| compound | system | theory | remark | result |
|---|---|---|---|---|
| amorphous indium zinc oxide with an atomic In:Zn ratio of 1:5 | In atom (with a share of the trapped electrons; neighbours O at 2.13, 2.14, 2.17 and 2.20 Å; nearest metal Zn at 2.68 Å; 2.29 Å from the defect) at an O vacancy (charge 0; the missing O was bonded to 1 In and 4 Zn; nearest metals Zn at 1.7 Å, Zn at 1.7 Å, In at 2.3 Å, Zn at 2.3 Å and Zn at 2.4 Å) | r²SCAN | such values missed their lab check, which had only other elements; a learned potential made the glass; it may ionize in a larger cell | quadrupole coupling constant C_Q of ¹¹⁵In 133 MHz; quadrupolar asymmetry parameter ηQ 0.82 |
| amorphous InGaZnO4 generated with a cooling rate of 270 K/ps | In atom (bonded to 5 O; 3.47 Å from the defect) at an O vacancy holding one H (charge +1; as H on metal; the missing O was bonded to 2 In and 2 Zn; nearest metals Zn at 2.0 Å, Zn at 2.0 Å, In at 2.1 Å, Zn at 3.2 Å and Ga at 3.3 Å) | HSE06 on r²SCAN geometries | such values missed their lab check, which had only other elements; a learned potential made the glass; includes a lasting rearrangement of the glass | quadrupole coupling constant C_Q of ¹¹⁵In -277 MHz |
| amorphous In2O3 | In atom (bonded to 5 O and 1 H; to 6 O without the defect; 2.32 Å from the defect) at an O vacancy holding one H (charge +1; as H on metal; the missing O was bonded to 4 In; nearest metals In at 1.9 Å, In at 2.2 Å, In at 2.3 Å, In at 2.5 Å and In at 3.7 Å) | HSE06 on r²SCAN geometries | such values missed their lab check, which had only other elements; a learned potential made the glass | quadrupole coupling constant C_Q of ¹¹⁵In 291 MHz |
| amorphous indium gallium zinc oxide with an atomic ratio of In:Ga:Zn = 4:2:3 | In atom (bonded to 5 O; 2.78 Å from the defect) at an O vacancy holding one H (charge -1; as H on metal; the missing O was bonded to 1 In, 1 Ga and 1 Zn; nearest metals Zn at 1.8 Å, In at 1.8 Å, In at 2.8 Å, In at 2.9 Å and Ga at 3.1 Å) | r²SCAN | such values missed their lab check, which had only other elements; a learned potential made the glass; metals trap two of the electrons, and in HSE06 such forms are almost never as stable as charge +1 | quadrupole coupling constant C_Q of ¹¹⁵In 352 MHz; quadrupolar asymmetry parameter ηQ 0.27 |
| amorphous indium gallium zinc oxide with an atomic ratio of In:Ga:Zn = 1:1:4 | In atom (bonded to 6 O; 2.57 Å from the defect) at interstitial H (charge -1; as a hydroxyl; nearest metals In at 2.4 Å, Zn at 2.5 Å, In at 2.6 Å, Zn at 2.6 Å and Ga at 3.5 Å) | r²SCAN | such values missed their lab check, which had only other elements; a learned potential made the glass; it may ionize in a larger cell; metals trap two of the electrons, and in HSE06 such forms are almost never as stable as charge +1 | quadrupole coupling constant C_Q of ¹¹⁵In 254 MHz; quadrupolar asymmetry parameter ηQ 0.57 |
| amorphous indium gallium zinc oxide with an atomic ratio of In:Ga:Zn = 5:1:3 | In atom (with a share of the trapped electrons; neighbours O at 2.07, 2.22, 2.23, 2.36 and 2.42 Å; nearest metal In at 3.01 Å; 2.06 Å from the defect) at an O vacancy (charge 0; the missing O was bonded to 4 In; nearest metals In at 1.7 Å, In at 1.9 Å, In at 2.1 Å, In at 2.6 Å and Zn at 3.2 Å) | HSE06 on r²SCAN geometries | such values missed their lab check, which had only other elements; a learned potential made the glass; it may ionize in a larger cell | quadrupole coupling constant C_Q of ¹¹⁵In -284 MHz; quadrupolar asymmetry parameter ηQ 0.86 |
| amorphous indium gallium zinc oxide with an atomic ratio of In:Ga:Zn = 2:1:2 | In atom (bonded to 5 O; 3.20 Å from the defect) at an O vacancy holding two H (charge +2; as one H on metal and a hydroxyl; the missing O was bonded to 1 In, 1 Ga and 2 Zn; nearest metals Zn at 1.8 Å, Zn at 2.0 Å, Ga at 2.2 Å, In at 2.9 Å and Zn at 3.3 Å) | LAK on r²SCAN geometries | such values missed their lab check, which had only other elements; a learned potential made the glass | quadrupole coupling constant C_Q of ¹¹⁵In 172 MHz |
| amorphous indium gallium zinc oxide with an atomic ratio of In:Ga:Zn = 10:1:1 | In atom (neighbours O at 2.14, 2.19, 2.19, 2.21 and 2.28 Å; H at 1.82 Å; nearest metal Ga at 3.12 Å; 1.82 Å from the defect) at interstitial H (charge -1; as H on metal; nearest metals In at 1.8 Å, In at 2.1 Å, In at 2.9 Å, In at 2.9 Å and In at 3.2 Å) | r²SCAN | such values missed their lab check, which had only other elements; a learned potential made the glass; usually not the lowest form at this charge | quadrupole coupling constant C_Q of ¹¹⁵In -243 MHz; quadrupolar asymmetry parameter ηQ 0.45 |
| amorphous indium gallium zinc oxide with an atomic ratio of In:Ga:Zn = 2:2:1 | In atom (bonded to 6 O at 2.13 to 2.35 Å), pristine structure from quench run 3 | LAK on r²SCAN geometries | such values missed their lab check, which had only other elements; a learned potential made the glass | quadrupole coupling constant C_Q of ¹¹⁵In 136 MHz |
| amorphous In-Ga-Zn oxide (In:Ga:Zn = 2:1:3) | In atom (bonded to 5 O; 3.65 Å from the defect) at interstitial H (charge -1; as a hydroxyl; nearest metals Zn at 2.5 Å, Zn at 2.5 Å, Zn at 2.6 Å, In at 2.7 Å and In at 2.7 Å) | LAK on r²SCAN geometries | such values missed their lab check, which had only other elements; a learned potential made the glass; metals trap two of the electrons, and in HSE06 such forms are almost never as stable as charge +1; includes a lasting rearrangement of the glass; the sign means little, as η is near 1 | quadrupole coupling constant C_Q of ¹¹⁵In -228 MHz |
| amorphous indium gallium zinc oxide with an atomic ratio of In:Ga:Zn = 4:1:1 | In atom (bonded to 5 O; 3.48 Å from the defect) at an O vacancy (charge +2; the missing O was bonded to 3 In and 1 Ga; nearest metals Ga at 2.1 Å, In at 2.5 Å, In at 2.5 Å, In at 2.6 Å and Zn at 2.8 Å) | HSE06 on r²SCAN geometries | such values missed their lab check, which had only other elements; a learned potential made the glass; the sign means little, as η is near 1 | quadrupole coupling constant C_Q of ¹¹⁵In -205 MHz |
| amorphous indium gallium zinc oxide with an atomic ratio of In:Ga:Zn = 3:1:1 | In atom (bonded to 5 O; 3.64 Å from the defect) at an O vacancy holding one H (charge -1; as H on metal; the missing O was bonded to 2 In and 1 Zn; nearest metals In at 1.6 Å, In at 2.1 Å, In at 2.2 Å, Zn at 2.6 Å and Zn at 3.1 Å) | LAK on r²SCAN geometries | such values missed their lab check, which had only other elements; a learned potential made the glass; it may ionize in a larger cell; metals trap two of the electrons, and in HSE06 such forms are almost never as stable as charge +1 | quadrupole coupling constant C_Q of ¹¹⁵In 183 MHz |